First-principles data

Q: What does RPBE at r2SCAN's lattice give for a defect pair of F incorporated on the N sublattice and Sn incorporated on the Ga sublattice in wurtzite GaN (space group No. 186) (+1 charge state, slightly distorted from Cs to C1 symmetry)?
A: The mean distance from F to 2 Ga neighbours (for the defect's F) is 2.045 Å.